DFT results

PSe2 (P21) / perturbation theory (r2SCAN) / high-frequency dielectric constant ε∞ used in the AMSET calculation: 8.3
Tl3BO3 (P63/m) / HSE06 / computed min. direct gap: 2.28 eV
TlPbPS4 (Pnma) / r2SCAN+rVV10 / ρ_calc: 5.42 g/cm^3 / energy above the lowest-energy combination of other phases: -24 meV atom⁻¹ / cohesive energy: 3.60 eV atom⁻¹; vs experiment: density = 5.405 g/cm³ (orthorhombic, X-ray density)
SbSiTe3(0001) surface (R-3) / r2SCAN+rVV10 / E_vac − E_VBM: 4.95 eV
HgZn2Se3 (Cc), (010) surface / r2SCAN+rVV10 / E_vac − E_VBM: 5.82 eV
La2NiP2 (P63/mmc) / PBEsol / magnetic moment per atom: 0.00 μB/atom
Y2MoTe3O12 (Pnma) / r2SCAN+rVV10, averaged at 300 K / ⟨mh*⟩: 3.28 mₑ
Sr5YO6 (C2/m) / r²SCAN / r2SCAN electron-phonon resistivity at room temperature in the lowest-resistivity direction, including any SOC correction: 26.34 uOhm cm
InSn2I5 (I4/mcm) / r2SCAN+rVV10 / magnetic moment per atom: 0.00 μB/atom
Ni2SiO4 (Fd-3m) / Boltzmann equation in the hybrid HSE06 (remark: without scattering by spins) / ratio of maximum to minimum directional lattice thermal conductivity at room temperature from the Boltzmann transport equation with HSE06: 1.00 / lattice contribution to the thermal conductivity at room temperature, minimized over direction (Boltzmann equation, HSE06 hybrid functional): 26.12 W/m·K / directionally averaged HSE06 κL at room temperature: 26.1 W/m·K
Bi2OSe2 (P4/nmm) / G₀W₀@r2SCAN (with r2SCAN's spin-orbit coupling added) / computed direct QP gap (G₀W₀+SOC): 0.65 eV / computed energy difference between the lowest direct and fundamental quasiparticle gaps (G₀W₀ including spin–orbit coupling): 0.00 eV
W2BeB (Amm2) / the Boltzmann equation for a metal (on r2SCAN's electron-phonon coupling, with PBEsol's spin-orbit correction) / electronic mean free path ℓ at room temperature from r²SCAN, with any spin–orbit coupling correction included: 6.8 nm / ρph(300 K) from r2SCAN with any SOC correction: 16.20 uOhm cm / ρ(300 K) for 8 nm × 8 nm wire (r2SCAN, SOC-corrected where applicable): 21.0 uOhm cm / Drude momentum relaxation time of electrons at room temperature in r2SCAN, with any spin-orbit coupling correction included: 9.1 fs / maximum-to-minimum directional resistivity ratio from r2SCAN with any spin-orbit coupling correction: 1.75 / r2SCAN electron-phonon resistivity at room temperature in the lowest-resistivity direction, including any SOC correction: 12.51 uOhm cm